reaction Ta((CH3)3CN)(N(CH3)2)2N* → Ta((CH3)3CN)(N(CH3)2)N* + N(CH3)2* on N-terminated ε-TaN(10-11) by r²SCAN+rVV10//rev-vdW-DF2 (remark: the same calculation in rev-vdW-DF2 missed its lab check) → activation energy from the adsorbed reactant 0.31 eV
water attack on a Si(OH)$_3$-CH$_2$SiH$_3$ cluster representing SiC or SiCO with Si–C bond rupture in aqueous medium, 4 additional explicit water molecules, pure water, associative mechanism by ωB97M-V/C-PCM//B3LYP-D4 (remark: this method missed its lab check; the change with temperature is unreliable) → log10 k (Eyring, per bond, k in s⁻¹, 80 °C, pure water) -16.9, log10 k (Eyring, per bond, k in s⁻¹, 160 °C, pure water) -13.4
amorphous InGaZnO$_4$ generated with a cooling rate of 270 K/ps, Ga atom (bonded to 5 O; 3.21 Å from the defect) at an O vacancy holding two H (charge +2; as one H on metal and a hydroxyl; the missing O was bonded to 1 In, 1 Ga and 2 Zn; nearest metals Ga at 1.8 Å, In at 2.1 Å, Zn at 2.4 Å, Zn at 2.5 Å and In at 3.5 Å) by r2SCAN (remark: such values missed their lab check; a learned potential made the glass) → ⁷¹Ga quadrupole coupling C_Q (eQV_zz/h) 21.6 MHz, η (EFG) 0.65
zinc-blende SiGe in F$\bar{4}$3m, Si-site Ag, ordered alloy, lowest-energy configuration for each charge state by r2SCAN (remark: the spin is unsure; not checked against measurements) → (+1/0) donor level above the valence band 0.06 eV, ∂(ε(+1/0) − E$_{VBM}$)/∂P -2 meV/GPa, pressure coefficient of E$_C$ − ε(+1/0) -16 meV/GPa
amorphous In-Ga-Zn oxide (In:Ga:Zn = 1:1:2), In atom (neighbours O at 2.03, 2.11, 2.18, 2.22 and 2.31 Å; nearest metal In at 3.00 Å; 2.0 Å from the defect) at an O vacancy (charge +2; the missing O was bonded to 2 In and 2 Zn; nearest metals In at 2.0 Å, Zn at 2.4 Å, In at 2.5 Å, Zn at 3.2 Å and Zn at 3.3 Å) by r2SCAN (remark: not checked against measurements; a learned potential made the glass; includes a lasting rearrangement of the glass; without the cell's charged background, about 0.2 eV higher per unit of positive charge; with the core hole its sign may differ) → initial-state In 1s core-level shift (CLS) from the mean In binding energy in the defect-free film 0.49 eV, In 1s BE shift (initial state only, same atom, defective minus pristine) 0.57 eV
a-Al$_2$O$_3$ with a surface OH coverage of 7.2 per nm², reaction Mo(C6H6)2 → Mo(C6H6)* + C6H6 at a full inhibitor layer of acetylacetone (enol) (bound by Hacac + OH* → C5H7O2* + H2O; 3.6 per nm²), at a gas pressure of 10 Pa, in a 1.11 nm² simulation cell by transition-state theory on HSE06-D3(BJ)//r²SCAN+rVV10 (remark: not checked against measurements; a higher saddle may lie on the way; from a constrained structure, not a true saddle; one patch of a glass that a learned potential made; the slab has a lower form; with estimated vibrations) → log10 k$_{fwd}$ (k$_{fwd}$ in s⁻¹, adsorbed reactant) at 250 °C -35.5
β-Ga2O3 in C2/m, Tc on Ga's site, on the Ga site with 6 O neighbours at a mean 2.00 Å, net spin 2 μB at charge +2 and 3 μB at charge +1 by HISS + one-dimensional multiphonon theory with HSE06 coupling (remark: the carrier changes its orbital on the way; the host also self-traps holes; from an extrapolated curve; the repulsion is overstated; such values missed their lab check badly, and real capture can be far faster) → hole trapping cross-section at room temperature, direct multiphonon mechanism, trap charge +1 before capture 1.7e-20 cm²
amorphous SiO2 with 4.1 OH per nm², reaction O-[C8H11O2Si]* + HfCp(NMe2)3 → O-Hf(C5H5)(NMe2)2* + [C8H11O2Si]NMe2 (HfCp(NMe2)3 = (cyclopentadienyl)tris(dimethylamido)hafnium) at a full inhibitor layer of trimethoxy(phenyl)silane (bound by SiPh(OMe)3 + H* → SiC8H11O2* + CH4O; 2.1 per nm²), less one molecule per cell,, 1.45 nm² cell by HSE06-D3(BJ)//r²SCAN+rVV10 (remark: not checked against measurements; one patch of a glass that a learned potential made; the reference layer relaxed to a lower form; the slab has a lower form) → reaction energy with the products still adsorbed, referenced to the separated reactants 0.03 eV, reaction energy from the separated reactants to the separated products -0.05 eV
gaseous Ir(PMe3), name: (trimethylphosphine)iridium by ωB97X-D3(BJ) → Hirshfeld atomic charge of Ir -0.24 e, Hirshfeld charge on the trimethylphosphine ligand 0.24 e, Hirshfeld N$_α$ − N$_β$ for the Ir atom 1.01, Hirshfeld spin on the P(CH3)3 fragment 0.00
OH-covered Cu$_2$O(100) (5.6 bridging OH per nm²), a model for native Cu oxide, reaction O-H* + MoCl5 → O-MoCl4* + HCl at a full inhibitor layer of (dimethylamino)trimethylsilane (bound by SiMe3(NMe2) + H* → SiC3H9* + C2H7N; 2.8 per nm²), less one molecule per cell,, at a gas pressure of 10 Pa, in a 1.43 nm² simulation cell by transition-state theory on optB88-vdW//r²SCAN+rVV10 (remark: not checked against measurements; with estimated vibrations) → lg(r$_{net}$ / s⁻¹) per site, competing pathways excluded, T = 250 °C 4.1, lg(r$_{net}$ / s⁻¹) per site, competing pathways excluded, T = 400 °C 4.1, lg(r$_{net}$ / s⁻¹) per site, competing pathways excluded, T = 550 °C 4.0
the reaction CH3C* → CH3* + C* on Al-terminated Al3Ti(110) by harmonic transition-state theory on RPBE//rev-vdW-DF2 → log10 k$_f$(200 °C) in s⁻¹ -5.8, log10 k$_f$(300 °C) in s⁻¹ -2.5, log10 k$_f$(400 °C) in s⁻¹ -0.1
the reaction Ru(tmm)(CO)2* → Ru(tmm)(CO)* + CO* on Ru(10-11), tmm: trimethylenemethane by optB88-vdW//rev-vdW-DF2 (remark: the same calculation in rev-vdW-DF2 missed its lab check) → activation energy from the adsorbed reactant 0.26 eV
one V atom on free-standing pristine monolayer 1T-TiS2, where it lands, in a periodic sheet of 48 atoms by r²SCAN+rVV10 → work function on the adatom side of the sheet 5.05 eV
hydroxylated monoclinic ZrO2(-111), with 4.5 bridging OH per nm², reaction O-H* + MoCl5 → O-MoCl4* + HCl at a full inhibitor layer of butanethiol (bound by BuSH + OH* → C4H9S* + H2O; 3.0 per nm²), less one molecule per cell,, 1.33 nm² cell, gas at 10 Pa by transition-state theory on rev-vdW-DF2//r²SCAN+rVV10 (remark: not checked against measurements; from a constrained structure, not a true saddle; the true top may be higher; with estimated vibrations) → log10 k$_{fwd}$ (k$_{fwd}$ in s⁻¹, adsorbed reactant) at 400 °C 1.9
hydroxylated ($\bar{1}$11) face of monoclinic-phase HfO$_2$ bearing 2.3 terminal and 2.3 bridging OH groups per square nanometer, surface Hf atom (bonded to 6 O, and to O of the adsorbate; 1.9 Å below the adsorbate-free surface's top heavy atom; one of 2 alike) beside the adsorbed product of the step Mo(CO)6 → Mo(CO)5* + CO, coverage = 0.76/nm2 by r²SCAN on r²SCAN+rVV10 geometries (remark: the product may have lower forms) → ground-state partial charge on Hf from Bader analysis 2.65 e, Bader charge on Hf in the core-hole state, including the charge of the hole 2.78 e, range of initial-state Hf 4f7/2 core-level shifts among like atoms (max − min) 0.08 eV
single gas-phase pair of neutral Lu and Pt atoms, lowest unrestricted SCF solution located by scalar-relativistic Hartree-Fock (remark: unlike r2SCAN's) → difference between the numbers of majority- and minority-spin electrons at 0.6 Å 3, difference between the numbers of majority- and minority-spin electrons at 1 Å 3, difference between the numbers of majority- and minority-spin electrons at 1.1 Å 3, difference between the numbers of majority- and minority-spin electrons at 1.2 Å 3
CH3N(CH3)CHCHN(CH3)CH3 adsorbed on Co(0001) by rev-vdW-DF2 → nearest-neighbour N_ads–Co_surf distance 2.10 Å, nearest-neighbour C_ads–Co_surf distance 2.02 Å, nearest-neighbour H_ads–Co_surf distance 1.83 Å, longest C-N bond length in the adsorbate 1.48 Å, d(C–C) in the adsorbate 1.44 Å
fragmentation of an isolated Ti(NH$_2$)$_2$ molecule into Ti(NH$_2$)⁻ and NH$_2$ upon electron attachment by ωB97M-V//ωB97X-D3(BJ) (remark: not checked against measurements) → thermochemical threshold at 0 K 3.31 eV
single gas-phase pair of neutral As and Hf atoms, lowest unrestricted SCF solution located by scalar-relativistic r²SCAN (remark: spin-contaminated, so the true ground state's may differ) → difference between the numbers of majority- and minority-spin electrons at 1.3 Å 1, difference between the numbers of majority- and minority-spin electrons at 1.4 Å 1, difference between the numbers of majority- and minority-spin electrons at 1.5 Å 1, difference between the numbers of majority- and minority-spin electrons at 1.6 Å 1
gas-phase reaction Cr(C6H6)(CO)3 → Cr(C6H6)(CO)2 + CO by PBE0-D3(BJ) → r(Cr-C), leaving ligand, reactant geometry 1.833 Å, total Wiberg-Mayer bond index to the leaving ligand 1.02, relaxed force constant of the breaking bond 296 N/m, Bader charge of the leaving ligand in the reactant -0.31 e, bond snapping energy (electronic, unrelaxed fragments) 267 kJ/mol
amorphous gallium zinc oxide with an atomic Ga:Zn ratio of 1:1, O atom (neighbours Ga at 1.92 Å (which has 4 O), Ga at 1.96 Å (3 O), Zn at 1.97 Å (4 O), Zn at 2.07 Å (4 O); 3.31 Å from the defect) at an O vacancy (charge +1; the missing O was bonded to 2 Ga and 1 Zn; nearest metals Ga at 1.9 Å, Zn at 1.9 Å, Ga at 2.5 Å, Zn at 3.0 Å and Ga at 3.4 Å) by HSE06 on r²SCAN geometries (remark: not checked against measurements; a learned potential made the glass; this form is never the stable one in HSE06) → ¹⁷O Fermi contact term -57.5 MHz, oxygen-17 principal hyperfine parameter A of smallest magnitude -46.8 MHz, intermediate-magnitude principal value of the ¹⁷O hyperfine tensor -47.2 MHz, ¹⁷O hyperfine coupling A$_{zz}$ (largest-magnitude principal value) -78.4 MHz
AlN (wurtzite), Mg content 12.5% and Ti content 12.5% of cation sites, cell and ions relaxed to zero stress, one Al$_{36}$Mg$_6$Ti$_6$N$_{48}$ SQS cell, single ferroelectric domain by r2SCAN (remark: not checked against measurements) → stiffness tensor element c$_{11}$ 347 GPa, stiffness tensor element c$_{12}$ 139 GPa, stiffness tensor element c$_{13}$ 116 GPa, stiffness tensor element c$_{33}$ 276 GPa, stiffness tensor element c$_{44}$ 108 GPa
loss of one H atom from adsorbed Ru(C$_2$H$_5$)Cl$_3$ to the surface, forming Ru(C$_2$H$_4$)Cl$_3$* and H*, on Al-terminated RuAl(100) by harmonic transition-state theory on optB88-vdW//rev-vdW-DF2 (remark: the same calculation in rev-vdW-DF2 missed its lab check on barriers; the program warned about an electronic state) → 300 °C reverse rate constant per site at unit coverages, log10(k/s⁻¹) -1.1
gas-phase reaction BCpCl2 → BCpCl + Cl by PBE0-D3(BJ) → r(B-Cl), leaving ligand, reactant geometry 1.754 Å, total Wiberg-Mayer bond index to the leaving ligand 1.19, relaxed force constant of the breaking bond 331 N/m, Bader charge of the leaving ligand in the reactant -0.71 e, bond snapping energy (electronic, unrelaxed fragments) 510 kJ/mol